DFT results

r2SCAN meta-GGA run on cubic RuSi (No. 221), one B atom captured by the Si monovacancy, B coordination: 4 Ru + 1 Si, vacancy E_f included, B ref.: B2H6 with H2 evolved, Si ref.: pure element (remark: not checked against measurements) finished: solution energy (without zero-point energy) = 1.71 eV, solution energy (with zero-point energy) = 1.36 eV
r2SCAN meta-GGA run on TaN (P-6m2), Si on Ta's site, rich limits set by the pure elements or spontaneous vacancies, ignoring other compounds (remark: not checked against measurements) finished: solution energy (Ta-rich, Si from bulk Si) = 4.32 eV, solution energy (N-rich, Si from bulk Si) = 1.67 eV
PBEsol on rescaled r2SCAN geometries run on cubic Al2Pt (No. 225), one N atom captured by the Pt monovacancy, N uptake from NH3 with H2 evolution, at a site bordered by 4 Al, counting the cost of creating the vacancy by moving one Pt to its elemental phase (remark: not checked against measurements) finished: solution energy (without zero-point energy) = 3.42 eV, solution energy (with zero-point energy from r2SCAN) = 2.98 eV
r2SCAN+rVV10 on rescaled r2SCAN geometries run on cubic TaC (No. 225), one N atom captured by the C monovacancy, N adjacent to 6 Ta, relative to the defect-free crystal and gas-phase N2, pure C as reservoir for the removed C (remark: not checked against measurements) finished: solution energy (without zero-point energy) = -0.91 eV, solution energy (with zero-point energy from r2SCAN) = -0.91 eV